Calculated properties

compound; symmetry; case; functional; remark; result
fragmentation of an isolated Ru(CO)₄(N₂) molecule into Ru(CO)₃(N₂)⁻ and CO upon electron attachment; -; -; r2SCAN-D4//ωB97X-D3(BJ); not checked against measurements; thermodynamic energy threshold E_thr at 0 K -0.54 eV
monoclinic HfO₂; P2₁/c, no. 14; Sn at the Hf position, charge +1, spin 1/2, about C1 symmetry, nucleus: Sn with 7 O at 2.03 to 2.33 Å, part of the defect, 2.16 Å from the atom with the most spin; PBEsol on HSE06 geometries; the isotropic part lacks core polarization; "Fermi contact term of the ¹¹⁹Sn hyperfine interaction 129 MHz; ¹¹⁹Sn dipolar hyperfine coupling T (A∥ = a_iso + 2T) 3.08 MHz"
EtCp* → cyclo[C(CHCH₃)CHCHCHCH]* + H* on Mo(110); -; -; optB88-vdW//rev-vdW-DF2; not checked against measurements; ΔE of reaction with adsorbates at infinite separation -0.57 eV
amorphous Ga₂O₃; -; "O atom (bonded to 3 Ga; 2.69 Å from the defect) at interstitial H (charge -1; as a hydroxyl; nearest metals Ga at 2.4 Å, Ga at 2.7 Å, Ga at 2.8 Å, Ga at 2.9 Å and Ga at 3.1 Å)"; r2SCAN; "not checked against measurements; a learned potential made the glass; metals trap two of the electrons, and in HSE06 such forms are almost never as stable as charge +1; without the cell's charged background, about 0.2 eV higher per unit of positive charge; with the core hole its sign may differ"; "initial-state ΔBE(O 1s) vs. the O mean in the defect-free film -0.19 eV; O 1s binding energy shift in the initial-state approximation, relative to the same atom without the defect 0.14 eV"